DFT results

1. bixbyite Y2O3, Cu incorporated on the Y sublattice (CuY), yttrium site having 6 oxygen neighbours, mean distance 2.28 Å, excess of spin-up over spin-down worth 1 μB at charge -1 and 0 μB at charge -2: HSE (remark: it has rearranged away from the named sites) total mass-weighted distortion ΔQ (-1/-2) 4.78 amu^½ Å, maximum ionic displacement between the -1 and -2 charge states 0.50 Å
2. Si, Ni-N pair (Ni_{i}–N_{Si}), total magnetic moment 1 μB for q = 0 and 0 μB for q = -1: r²SCAN total mass-weighted distortion ΔQ (0/-1) 1.55 amu^½ Å, maximum ionic displacement between the 0 and -1 charge states 0.10 Å
3. As1 Ga1, H-N pair (H_{i}–N_{As}), M_tot = 1 μ_B at q = 0, M_tot = 0 μ_B at q = -1, metastable state at q = 0: DD-r²SCAN total mass-weighted distortion ΔQ (0/-1) 11.50 amu^½ Å, maximum ionic displacement between the 0 and -1 charge states 1.18 Å
4. α-Al2O3 (space group R-3c, no. 167), vanadium incorporated on the Al sublattice, total magnetic moment 2 μB for q = 0 and 3 μB for q = -1: HSE total mass-weighted distortion ΔQ (0/-1) 0.97 amu^½ Å, maximum ionic displacement between the 0 and -1 charge states 0.08 Å
5. Ga1 N1, Sc-Li pair (ScGa–LiGa), total magnetic moment 1 μB for q = -1 and 0 μB for q = -2: r²SCAN total mass-weighted distortion ΔQ (-1/-2) 1.29 amu^½ Å, maximum ionic displacement between the -1 and -2 charge states 0.13 Å
6. Cd1 Te1, Os incorporated on the Cd sublattice (OsCd), total magnetic moment 2 μB for q = 0 and 3 μB for q = -1: HISS (remark: the spin is unsure) total mass-weighted distortion ΔQ (0/-1) 4.40 amu^½ Å, maximum ionic displacement between the 0 and -1 charge states 0.17 Å
7. monoclinic Ga2O3, Os incorporated on the Ga sublattice (OsGa), gallium site having 6 oxygen neighbours, mean distance 2.00 Å, excess of spin-up over spin-down worth 2 μB at charge +1 and 1 μB at charge 0: HSE total mass-weighted distortion ΔQ (+1/0) 1.26 amu^½ Å, maximum ionic displacement between the +1 and 0 charge states 0.10 Å
8. antiferrodistortive SrTiO3, vanadium incorporated on the Ti sublattice, total magnetic moment 1 μB for q = 0 and 2 μB for q = -1: DD-r²SCAN (remark: depends on the cell's size; may include a distortion of the host itself) total mass-weighted distortion ΔQ (0/-1) 2.47 amu^½ Å, maximum ionic displacement between the 0 and -1 charge states 0.22 Å
9. wurtzite AlN (space group P63mc), C on N's site next to a vacancy of Al, net spin 1 μB at charge +3 and 0 μB at charge +2: DD-r²SCAN (remark: it has rearranged away from the named sites; the same atoms are lower as another defect; an unsure charge correction) total mass-weighted distortion ΔQ (+3/+2) 2.11 amu^½ Å, maximum ionic displacement between the +3 and +2 charge states 0.29 Å
10. HfZrO4 (space group Pc), Ta on Hf's site next to interstitial H, net spin 1 μB at charge -1 and 0 μB at charge -2, in a metastable form at charge -1: HSE total mass-weighted distortion ΔQ (-1/-2) 4.40 amu^½ Å, maximum ionic displacement between the -1 and -2 charge states 0.33 Å
11. rutile GeO2 (space group P42/mnm), Ni on Ge's site, net spin 1 μB at charge -1 and 2 μB at charge -2: HISS total mass-weighted distortion ΔQ (-1/-2) 1.25 amu^½ Å, maximum ionic displacement between the -1 and -2 charge states 0.12 Å
12. cubic Sc2O3 (space group Ia-3), F on O's site, net spin 0 μB at charge +1 and 1 μB at charge 0: DD-r²SCAN total mass-weighted distortion ΔQ (+1/0) 2.25 amu^½ Å, maximum ionic displacement between the +1 and 0 charge states 0.21 Å
13. ferroelectric orthorhombic HfO2, Al incorporated on the Hf sublattice (AlHf), total magnetic moment 1 μB for q = 0 and 0 μB for q = -1: DD-r²SCAN (remark: the same atoms are lower as another defect) total mass-weighted distortion ΔQ (0/-1) 3.58 amu^½ Å, maximum ionic displacement between the 0 and -1 charge states 0.21 Å
14. Ge, C-C pair (CGe–CGe), total magnetic moment 0 μB for q = 0 and 1 μB for q = -1: r²SCAN (remark: the pair isn't bound at some charges) total mass-weighted distortion ΔQ (0/-1) 8.88 amu^½ Å, maximum ionic displacement between the 0 and -1 charge states 0.96 Å
15. alpha-quartz SiO2, vacancy-Ge pair (VO–GeSi), total magnetic moment 0 μB for q = +2 and 1 μB for q = +1: HSE (remark: one charge is never the lowest (negative U); an unsure charge correction) total mass-weighted distortion ΔQ (+2/+1) 6.73 amu^½ Å, maximum ionic displacement between the +2 and +1 charge states 0.74 Å
16. diamond (C), Al-vacancy complex (VC–AlC), total magnetic moment 1 μB for q = 0 and 2 μB for q = -1: DD-r²SCAN total mass-weighted distortion ΔQ (0/-1) 0.99 amu^½ Å, maximum ionic displacement between the 0 and -1 charge states 0.17 Å
17. β-Si3N4 (space group P63/m), Tc on Si's site, net spin 1 μB at charge +2 and 2 μB at charge +1: r²SCAN (remark: one charge would lose its carrier to a band) total mass-weighted distortion ΔQ (+2/+1) 1.43 amu^½ Å, maximum ionic displacement between the +2 and +1 charge states 0.11 Å
18. wurtzite ZnO (space group P63mc), Mo on Zn's site, net spin 0 μB at charge +4 and 1 μB at charge +3: HISS (remark: an unsure charge correction) total mass-weighted distortion ΔQ (+4/+3) 3.53 amu^½ Å, maximum ionic displacement between the +4 and +3 charge states 0.16 Å
19. 4H-SiC (space group P6_3mc, no. 186), H-Ge pair (H_{i}–Ge_{Si}), at a cubic (k) Si lattice site, total spin moment 1 μB in the 0 charge state and 0 μB in the -1 charge state: HSE (remark: one charge is never the lowest (negative U); the pair isn't bound at some charges) total mass-weighted distortion ΔQ (0/-1) 1.10 amu^½ Å, maximum ionic displacement between the 0 and -1 charge states 0.18 Å
20. h-BN (space group P63/mmc), B on N's site, net spin 1 μB at charge -1 and 0 μB at charge -2: r²SCAN total mass-weighted distortion ΔQ (-1/-2) 2.85 amu^½ Å, maximum ionic displacement between the -1 and -2 charge states 0.64 Å
21. m-ZrO2, Ti incorporated on the Zr sublattice (TiZr), total magnetic moment 2 μB for q = +2 and 1 μB for q = +1: HSE (remark: the same atoms are lower as another defect) total mass-weighted distortion ΔQ (+2/+1) 2.59 amu^½ Å, maximum ionic displacement between the +2 and +1 charge states 0.24 Å
22. rutile SnO2, Ag incorporated on the Sn sublattice (AgSn), total magnetic moment 1 μB for q = 0 and 2 μB for q = -1: r²SCAN total mass-weighted distortion ΔQ (0/-1) 1.39 amu^½ Å, maximum ionic displacement between the 0 and -1 charge states 0.10 Å
23. oxygen interstitial near the interface between orthorhombic Hf0.5Zr0.5O2(100) and amorphous Al2O3, 4.7 Å into the orthorhombic Hf0.5Zr0.5O2 from interface 2, bonded to 1 Hf + 2 Zr at charge 0, bonded to 2 Hf + 2 Zr at charge -2: HSE (remark: one site in one model; a metastable level; the defect moves or rebonds away from this site; its depth differs with its charge; this method missed its lab check; includes rebonding) mass-weighted distortion ΔQ (0/-1) 13.7 amu^½ Å
24. S_O near the a-HfO2/monolayer MoS2 interface, at a depth of 1.4 Å in amorphous HfO2 from interface 2, 3-fold coordinated by Hf: HSE06+D3(BJ) (remark: one site in one model; the glass itself may hold the carrier; includes a wider rearrangement of the stack; not converged with the cell's size; an unsure charge correction; its depth differs with its charge; this method missed its lab check; includes rebonding) mass-weighted distortion ΔQ (+6/+4) 23.7 amu^½ Å